Formula	System	Functional	Remark	Average out-of-plane polar off-centering of cations relative to anions in the bulk [Å]
short-circuited TiN(111)/Al0.67Sc0.33N(0001)/TiN(111) capacitor with a wurtzite film and Ti-terminated electrodes	8 cation planes thick, ordered alloy with zigzag chains of the rarer cation, rock-salt TiN strained to fit the film, single domain, with Ga in place of all the outermost cations at its top interface, polarized toward the top interface	r2SCAN+rVV10	not checked against measurements	0.50
short-circuited Co(0001)/wurtzite Al0.86Sc0.14N(0001)/Co(0001) capacitor	single-domain film 8 cation planes thick, atomically sharp interfaces, less abundant cation ordered in zigzag chains, hexagonal close-packed cobalt strained to match the film	r2SCAN+rVV10	not checked against measurements	0.56
parallel-plate capacitor of wurtzite-type Al0.67Sc0.33N(0001) with both Mo(110) plates grounded	8 cation planes thick, ordered alloy with zigzag chains of the rarer cation, bcc Mo strained to fit the film, single domain, with Ga in place of all the outermost cations at its top interface, polarized away from the top interface	r2SCAN+rVV10	not checked against measurements	0.50
RhAl(110)/w-ZnO(0001)/RhAl(110) heterostructure under short-circuit boundary conditions	8 cation layers thick, CsCl-type RhAl strained to match the film, abrupt interfaces, single domain	r2SCAN+rVV10	not checked against measurements	0.63
short-circuited capacitor of tetragonal P4mm PbZr0.5Ti0.5O3(001) with Ir-terminated IrAl(001) electrodes	17 cation planes thick, ending in (Zr,Ti)O2, ordered alloy, CsCl-type IrAl strained to fit the film, abrupt single-domain model	r2SCAN+rVV10	not checked against measurements	0.42
ferroelectric Pca2_1 Hf0.5Zr0.5O2(001) film sandwiched between Ta-terminated TaN(111) electrodes under short-circuit conditions	ordered-alloy film of 8 cation layers, rocksalt TaN strained to the film lattice, monodomain with sharp interfaces, P relative to cubic fluorite, 1/2 N added per outermost cation at the top interface, P directed toward the top electrode	r2SCAN+rVV10	not checked against measurements; the film became distorted at an interface	0.29
a shorted capacitor of wurtzite Zn0.67Mg0.33O (0001) between Mo(110) electrodes	8 cation planes thick, ordered alloy with zigzag chains of the rarer cation, bcc Mo strained to fit the film, single domain	r2SCAN+rVV10	not checked against measurements	0.61